Computed values

[DFT (PBE)] LiAgB2C2 (space group P-3m1): ΔHf = -0.01 eV per atom
[PET-OMat-S (machine-learned potential)] TaNbW2C4 (space group P2/m): ΔHf = -0.17 eV per atom
[DFT (PBE)] CdZn2PSb (space group P4mm): ΔHf = 0.07 eV per atom
[r2SCAN meta-GGA] MgPbSSe (space group P3m1): ΔHf = -0.96 eV per atom
[DFT (PBE)] CdSrCuO3 (space group Imm2) (remark: doubtful: it includes the strain energy of another functional's geometry): ΔHf = -1.35 eV per atom
[r2SCAN meta-GGA] MgZn4CuO6 (space group P3m1) (remark: doubtful: it includes the strain energy of another functional's geometry): ΔHf = -1.63 eV per atom
[DFT (PBEsol)] Sr3MgPtO6 (space group R-3c) (remark: doubtful: it includes the strain energy of another functional's geometry): ΔHf = -2.33 eV per atom
[DFT (PBE)] AuAlPBr (space group R3m) (remark: doubtful: it includes the strain energy of another functional's geometry): ΔHf = -0.23 eV per atom
[DFT (PBE)] Ru7Pt (space group Im-3m) (remark: doubtful: it includes the strain energy of another functional's geometry): ΔHf = 0.60 eV per atom
[LAK] rock-salt strontium sulfide (space group Fm-3m): ΔHf = -2.49 eV per atom; vs measured: formation enthalpy -472.4 kJ/mol (298 K)
[DFT (PBEsol)] Sc2Ge3Te6 (space group R3m) (remark: doubtful: it includes the strain energy of another functional's geometry): ΔHf = -0.56 eV per atom
[MACE-MPA-0 (machine-learned potential)] TaPtGe (space group P4/nmm): ΔHf = -0.35 eV per atom
[DFT (PBE)] rammelsbergite (nickel diarsenide): ΔHf = -0.26 eV per atom
[DFT (PBE)] Nb2MoSi6 (space group Immm): ΔHf = -0.47 eV per atom
[SevenNet-l3i5 (machine-learned potential)] Co3ZnC (space group Pm-3m): ΔHf = -0.07 eV per atom
[DFT-LDA] InGaAs2 (space group P3m1): ΔHf = -0.23 eV per atom
[DFT (PBEsol)] Ir2RhNiAl4 (space group P4mm) (remark: doubtful: it includes the strain energy of another functional's geometry): ΔHf = -0.89 eV per atom
[MACE-MPA-0 (machine-learned potential)] Ni3Ag3Sn2 (space group Pmm2): ΔHf = 0.05 eV per atom
[DFT (PBE)] MoHg7 (space group Fm-3m) (remark: doubtful: it includes the strain energy of another functional's geometry): ΔHf = 0.36 eV per atom
[DFT (PBEsol)] Fe2PtNi (space group Pmmm): ΔHf = -0.12 eV per atom
[r2SCAN meta-GGA] GeBi3SbTe7 (space group P3m1) (remark: doubtful: it includes the strain energy of another functional's geometry): ΔHf = -0.19 eV per atom
[DFT (PBE)] Ta2W2C3N (space group Fmm2): ΔHf = -0.39 eV per atom
[DFT (PBEsol)] GeSi2O6 (space group C222) (remark: doubtful: it includes the strain energy of another functional's geometry): ΔHf = -2.34 eV per atom
[SevenNet-l3i5+D3(BJ) (machine-learned potential)] SrHfSe3 (space group P4mm): ΔHf = -1.47 eV per atom